First-principles data

PET-MAD-S 1.6 (machine-learned potential) run on In4Al3P6Bi in Cm finished: VRH shear modulus G = 32.92 GPa, E_VRH = 84.55 GPa, ν_VRH = 0.284, longitudinal wave speed c_L in a polycrystal = 4.937 km s⁻¹, polycrystalline transverse sound velocity = 2.711 km s⁻¹, Debye characteristic temperature from elastic data = 308.7 K
PET-OMAD-S (machine-learned potential) run on BeAg2PbTe3Se in P1 finished: VRH shear modulus G = 12.40 GPa, E_VRH = 34.08 GPa, ν_VRH = 0.374, longitudinal wave speed c_L in a polycrystal = 3.090 km s⁻¹, polycrystalline transverse sound velocity = 1.385 km s⁻¹, Debye characteristic temperature from elastic data = 151.9 K
PET-OMat-S (machine-learned potential) run on Ta5Mo2 in R-3m finished: VRH shear modulus G = 51.11 GPa, E_VRH = 141.5 GPa, elastic stiffness c11 = 264.1 GPa, elastic stiffness c12 = 172.6 GPa, elastic stiffness c13 = 171.0 GPa, elastic stiffness c33 = 286.2 GPa
PET-MAD-S 1.6 (machine-learned potential) run on CaPbWO6 in P312 finished: VRH shear modulus G = 38.95 GPa, E_VRH = 103.3 GPa, elastic stiffness c11 = 215.1 GPa, elastic stiffness c12 = 128.3 GPa, elastic stiffness c13 = 57.66 GPa, elastic stiffness c33 = 95.80 GPa
SevenNet-0 (machine-learned potential) run on Ga4AlP2Bi3 in R3m finished: VRH shear modulus G = 12.99 GPa, E_VRH = 35.23 GPa, elastic stiffness c11 = 54.07 GPa, elastic stiffness c12 = 29.97 GPa, elastic stiffness c13 = 32.99 GPa, elastic stiffness c33 = 71.46 GPa
HSE06 run on HfRuCoAl in F-43m finished: VRH shear modulus G = 133.7 GPa, E_VRH = 329.7 GPa, elastic stiffness c11 = 386.1 GPa, elastic stiffness c12 = 116.1 GPa, elastic stiffness c44 = 132.8 GPa, ν_VRH = 0.233
PET-OMAD-S (machine-learned potential) run on Y5Mg in P-6m2 finished: VRH shear modulus G = 18.21 GPa, E_VRH = 46.51 GPa, elastic stiffness c11 = 55.29 GPa, elastic stiffness c12 = 23.14 GPa, elastic stiffness c13 = 22.98 GPa, elastic stiffness c33 = 65.23 GPa
PET-OMAD-S (machine-learned potential) run on Pb2Hg4Se3S3 in P1 finished: VRH shear modulus G = 7.31 GPa, E_VRH = 20.15 GPa, ν_VRH = 0.378, longitudinal wave speed c_L in a polycrystal = 2.247 km s⁻¹, polycrystalline transverse sound velocity = 0.994 km s⁻¹, Debye characteristic temperature from elastic data = 108.7 K
LDA run on B2PN in R3m finished: VRH shear modulus G = 192.9 GPa, E_VRH = 453.7 GPa, elastic stiffness c11 = 461.7 GPa, elastic stiffness c12 = 102.4 GPa, elastic stiffness c13 = 87.57 GPa, elastic stiffness c33 = 637.9 GPa
PET-OMAD-S (machine-learned potential) run on rock-salt ScP finished: VRH shear modulus G = 60.15 GPa, E_VRH = 150.1 GPa, elastic stiffness c11 = 239.3 GPa, elastic stiffness c12 = 28.78 GPa, elastic stiffness c44 = 40.60 GPa, ν_VRH = 0.247
PET-MAD-S 1.6 (machine-learned potential) run on Hg2Cd4SeTe5 in P3m1 finished: VRH shear modulus G = 11.83 GPa, E_VRH = 32.28 GPa, elastic stiffness c11 = 59.48 GPa, elastic stiffness c12 = 31.28 GPa, elastic stiffness c13 = 27.10 GPa, elastic stiffness c33 = 65.88 GPa
PBEsol+D3(BJ) run on AsSI in P21/m (remark: doubtful: the cell is unstable against strain in DFT) finished: VRH shear modulus G = 10.25 GPa, E_VRH = 27.33 GPa, ν_VRH = 0.333
PET-OMat-S (machine-learned potential) run on Mg2Ga3 in R-3m finished: VRH shear modulus G = 11.03 GPa, E_VRH = 30.25 GPa, elastic stiffness c11 = 45.68 GPa, elastic stiffness c12 = 31.07 GPa, elastic stiffness c13 = 34.69 GPa, elastic stiffness c33 = 70.28 GPa
r²SCAN run on CdSe in Cmc21 finished: VRH shear modulus G = 14.84 GPa, E_VRH = 40.66 GPa, ν_VRH = 0.369, longitudinal wave speed c_L in a polycrystal = 3.614 km s⁻¹, polycrystalline transverse sound velocity = 1.644 km s⁻¹, Debye characteristic temperature from elastic data = 179.7 K [experiment: CdSe (P63mc): shear modulus = 15.3 GPa, Young's modulus = 42 GPa, Poisson's ratio = 0.37, longitudinal speed of sound = 3.63 km/s, transverse speed of sound = 1.54 km/s (300 K), Debye temperature = 181 K]
LDA run on Ga4Te3Se in P3m1 finished: VRH shear modulus G = 18.02 GPa, E_VRH = 44.93 GPa, elastic stiffness c11 = 81.93 GPa, elastic stiffness c12 = 21.46 GPa, elastic stiffness c13 = 12.19 GPa, elastic stiffness c33 = 35.51 GPa
PET-OMat-S (machine-learned potential) run on In3SiCN3 in Pm finished: VRH shear modulus G = 70.84 GPa, E_VRH = 180.7 GPa, ν_VRH = 0.276, calculated Vickers hardness (empirical relation) = 10.70 GPa, longitudinal wave speed c_L in a polycrystal = 6.079 km s⁻¹, polycrystalline transverse sound velocity = 3.384 km s⁻¹
PET-OMAD-S (machine-learned potential) run on Cu2InScO4 in C2/m finished: VRH shear modulus G = 36.08 GPa, E_VRH = 99.56 GPa, ν_VRH = 0.380, longitudinal wave speed c_L in a polycrystal = 5.792 km s⁻¹, polycrystalline transverse sound velocity = 2.551 km s⁻¹, Debye characteristic temperature from elastic data = 363.4 K
PET-OMAD-S (machine-learned potential) run on Ta3In in Pm-3n finished: VRH shear modulus G = 35.75 GPa, E_VRH = 100.4 GPa, elastic stiffness c11 = 300.2 GPa, elastic stiffness c12 = 110.2 GPa, elastic stiffness c44 = 15.96 GPa, ν_VRH = 0.404
PET-MAD-S 1.6 (machine-learned potential) run on KAuSe in Pnma finished: VRH shear modulus G = 4.99 GPa, E_VRH = 13.04 GPa, largest normal-mode wavenumber at the simulation cell's Brillouin-zone center = 230.1 cm⁻¹, ν_VRH = 0.306, longitudinal wave speed c_L in a polycrystal = 1.838 km s⁻¹, polycrystalline transverse sound velocity = 0.973 km s⁻¹
SevenNet-0 (machine-learned potential) run on TiAuZn2 in P4/mmm finished: VRH shear modulus G = 36.48 GPa, E_VRH = 100.2 GPa, elastic stiffness c11 = 166.9 GPa, elastic stiffness c12 = 118.6 GPa, elastic stiffness c13 = 104.9 GPa, elastic stiffness c33 = 205.3 GPa
PET-MAD-S 1.6+D3(BJ) (machine-learned potential) run on ScSn2TaO6 in Amm2 finished: VRH shear modulus G = 40.21 GPa, E_VRH = 107.2 GPa, ν_VRH = 0.333, longitudinal wave speed c_L in a polycrystal = 4.869 km s⁻¹, polycrystalline transverse sound velocity = 2.434 km s⁻¹, Debye characteristic temperature from elastic data = 339.9 K
r²SCAN run on stannite Cu2HgSiTe4 in I-42m finished: VRH shear modulus G = 24.08 GPa, E_VRH = 62.26 GPa, elastic stiffness c11 = 74.96 GPa, elastic stiffness c12 = 42.70 GPa, elastic stiffness c13 = 39.61 GPa, elastic stiffness c33 = 61.20 GPa
SevenNet-l3i5 (machine-learned potential) run on FeNbVO6 in P1 (remark: doubtful: it relaxed to a cell whose proportions differ from the given one's by over 8%) finished: VRH shear modulus G = 43.21 GPa, E_VRH = 111.5 GPa, ν_VRH = 0.290, longitudinal wave speed c_L in a polycrystal = 5.773 km s⁻¹, polycrystalline transverse sound velocity = 3.137 km s⁻¹, Debye characteristic temperature from elastic data = 449.9 K
MACE-MPA-0 (machine-learned potential) run on Y4CNO2 in I4/mmm finished: VRH shear modulus G = 102.5 GPa, E_VRH = 249.6 GPa, elastic stiffness c11 = 285.7 GPa, elastic stiffness c12 = 72.93 GPa, elastic stiffness c13 = 70.27 GPa, elastic stiffness c33 = 329.8 GPa